Simulation summary

Compound	Case	Functional	Remark	Result
β-Si3N4(0001) slab terminated by 6.0 NH2 and 6.0 NH per square nanometer of surface	surface N atom (bonded to H and Si, and to Hf of the adsorbate; accepting an H bond from N, donating an H bond to N; 0.1 Å above the adsorbate-free surface's top heavy atom) beside the adsorbed product of the step N-H* + Hf(MeCp)2Me(OMe) → N-Hf(MeCp)2(OMe)* + CH4, at a coverage of 0.67/nm²	PBEsol ΔSCF on r²SCAN+rVV10 geometries	its lab check passed, but had no case like this; the product may have lower forms	N 1s core-electron binding energy (CEBE) from the adsorbate-free substrate's vacuum level on a scale anchored to one measured line 400.50 eV; N 1s binding energy shift relative to the substrate peak -0.05 eV
α-cristobalite SiO2(101) surface with 4.9 single silanol groups per nm²	N atom (in Cl2H2MoNO; bonded to 2 H and Mo; donating an H bond to O) of the adsorbed product of the step O-MoOCl3* + NH3 → O-MoOCl2(NH2)* + HCl (earlier: MoOCl4 binds at O-H and loses Cl as HCl), at a coverage of 0.61/nm²	PBEsol ΔSCF on r²SCAN+rVV10 geometries	its lab check passed, but had no case like this; the product may have lower forms; less sure, as electrons probably drifted into a level that the hole pulls down	N 1s core-electron binding energy (CEBE) from the adsorbate-free substrate's vacuum level on a scale anchored to one measured line 404.32 eV
adsorbate-free Ru(0001)	N atom (in C6H18N3Ti; bonded to 2 C and Ti, and to Ru of the surface; one of 2 alike) of the adsorbed product of the step Ti(NMe2)4 → Ti(NMe2)3* + NMe2*, at a coverage of 0.99/nm²	r²SCAN ΔSCF on r²SCAN+rVV10 geometries	its lab check passed, but had no case like this; the product may have lower forms	BE(N 1s) relative to the Fermi edge with single-line experimental calibration 398.48 eV
(111) face of TiN with a full O adlayer, one-third H-capped, occupying the positions of the missing next N layer	N atom (in a molecule with no bond to the surface; bonded to H and 3 C; donating an H bond to O) of intact adsorbed NMe3, at a coverage of 1.08/nm²	PBEsol ΔSCF on r²SCAN+rVV10 geometries	its lab check passed, but had no case like this; an idealized termination; the hole is probably overscreened in this small cell; a charge-transfer final state, so the main line may lie higher	BE(N 1s) relative to the Fermi edge with single-line experimental calibration 402.67 eV; N 1s binding energy shift relative to the substrate peak 5.24 eV
Ir(111)-(2×2) with 0.25 ML of O in fcc sites	N atom (bonded to 2 H, and to 2 Ir of the surface) of intact adsorbed NH2, at a coverage of 0.98/nm²	PBEsol ΔSCF on r²SCAN+rVV10 geometries	-	BE(N 1s) relative to the Fermi edge with single-line experimental calibration 398.58 eV
clean cubic TaN(100) in a distorted geometry	surface N atom (bonded to 3 Ta, and to Si of the adsorbate; 0.8 Å above the adsorbate-free surface's top heavy atom) beside reacted SiH3(NiPr2) (split into C6H16NSi (on N and Ta) and H (on Ta)), at a coverage of 0.65/nm²	r²SCAN ΔSCF on r²SCAN+rVV10 geometries	its lab check passed, but had no case like this; the thin slab distorts; the surface is metastable, as it has a lower form; the slab is probably too thin, so it may be 0.4 eV off; other products may be lower	BE(N 1s) relative to the Fermi edge with single-line experimental calibration 396.70 eV; N 1s binding energy shift relative to the substrate peak -1.73 eV; ΔBE_initial(N 1s) vs. substrate peak -1.87 eV; final-state contribution to the N 1s core-level shift relative to the substrate peak 0.14 eV
bare CoSi2(111), ending in a Si-Co-Si trilayer	N atom (bonded to 2 H and C, and to Si of the surface) of intact adsorbed aniline, coverage 0.91 per nm²	PBEsol ΔSCF on r²SCAN+rVV10 geometries	its lab check passed, but had no case like this	BE(N 1s) relative to the Fermi edge with single-line experimental calibration 400.96 eV
adsorbate-free Al(111)	N atom (in C2H6N; bonded to 2 C, and to Al of the surface) of the adsorbed product of the step SiMe3(NMe2) → SiMe3* + NMe2*, at a coverage of 0.91/nm²	PBEsol ΔSCF on r²SCAN+rVV10 geometries	its lab check passed, but had no case like this; the product may have lower forms	BE(N 1s) relative to the Fermi edge with single-line experimental calibration 397.64 eV
adsorbate-free W(110)	N atom (bonded to 3 W of the surface) of reacted NF3 (split into N (on W) and 3 × F (on W)), at a coverage of 0.88/nm²	r²SCAN ΔSCF on r²SCAN+rVV10 geometries	its lab check passed, but had no case like this; other products may be lower	BE(N 1s) relative to the Fermi edge with single-line experimental calibration 396.26 eV
gaseous borazine	N atom (bonded to H and 2 B; one of 3 alike), gas phase, single molecule	RPBE ΔSCF on r²SCAN+rVV10 geometries	-	N 1s ionization potential (IP, relative to vacuum, aligned to one experimental line) 404.47 eV; ΔE_B(N 1s) relative to N bound to 3 H in NH3(g) -1.05 eV
H-terminated Si(111) (one H per top-layer Si atom)	N atom (in F2N; bonded to 2 F, and to Si of the surface) of reacted NF3 (split into F2N (on Si) and F (on Si)), at a coverage of 0.87/nm²	r²SCAN ΔSCF on r²SCAN+rVV10 geometries	other products may be lower; less sure, as electrons probably drifted into a level that the hole pulls down	N 1s core-electron binding energy (CEBE) from the adsorbate-free substrate's vacuum level on a scale anchored to one measured line 406.50 eV
gaseous (tert-butylimido)tris(ethylmethylamido)tantalum (Ta(NtBu)(NEtMe)3)	N atom (bonded to C and Ta), gas phase, single molecule	HSE06 ΔSCF on r²SCAN+rVV10 geometries	its lab check passed, but lacked some of these elements	N 1s ionization potential (IP, relative to vacuum, aligned to one experimental line) 401.61 eV; ΔE_B(N 1s) relative to N bound to 3 H in NH3(g) -3.91 eV
surface-hydroxylated m-HfO2(-111) (2.3 OH_t and 2.3 OH_br per nm²)	N atom (in C4H13HfN2O; bonded to 2 C and Hf, and to Hf of the surface; one of 2 alike) of the adsorbed product of the step O-Hf(NMe2)3* + H2O → O-Hf(NMe2)2(OH)* + HNMe2 (earlier: Hf(NMe2)4 binds at O-H and loses NMe2 as HNMe2), at a coverage of 0.76/nm²	HSE06 ΔSCF on r²SCAN+rVV10 geometries	its lab check passed, but had no case like this; the product may have lower forms	N 1s core-electron binding energy (CEBE) from the adsorbate-free substrate's vacuum level on a scale anchored to one measured line 403.25 eV
GaN(10-10) (clean surface)	surface N atom (bonded to H and 3 Ga; level with the adsorbate-free surface's top heavy atom) beside reacted EtOH (split into C2H5O (on Ga) and H (on N)), at a coverage of 1.01/nm²	r²SCAN ΔSCF on r²SCAN+rVV10 geometries	its lab check passed, but had no case like this; other products may be lower	N 1s core-electron binding energy (CEBE) from the adsorbate-free substrate's vacuum level on a scale anchored to one measured line 402.58 eV; N 1s binding energy shift relative to the substrate peak 0.79 eV; ΔBE_initial(N 1s) vs. substrate peak 0.03 eV; final-state contribution to the N 1s core-level shift relative to the substrate peak 0.76 eV
bare a-InGaZnO4 surface	N atom (bonded to 2 C and In, and to Ga of the surface) of intact adsorbed In(NMe2)3, at a coverage of 0.86/nm²	HSE06 ΔSCF on r²SCAN+rVV10 geometries	its lab check passed, but had no case like this; one small patch, and a learned potential made the glass	N 1s core-electron binding energy (CEBE) from the adsorbate-free substrate's vacuum level on a scale anchored to one measured line 404.28 eV
(010)-oriented monoclinic HfO2 between two (001)-oriented TiN electrodes	added N atom (bonded to 1 Ti at 1.90 Å and 2 Hf at 1.95 to 2.14 Å; 2.1 Å into the monoclinic HfO2(010) from the electrode's outer plane) at N on O's site (2.1 Å into the monoclinic HfO2(010) from the electrode's outer plane) in a stack	LAK ΔSCF on r²SCAN geometries	atoms' shifts narrowly missed their lab check; one small model of the interface; the stack has a lower, rebuilt form; includes a wider rearrangement of the stack; atoms move off their sites	N 1s XPS peak position in binding energy (E_F = 0, calibrated to one measured peak) 395.76 eV; E_B(N 1s) − mean E_B(N 1s, defect-free electrode interior) -1.21 eV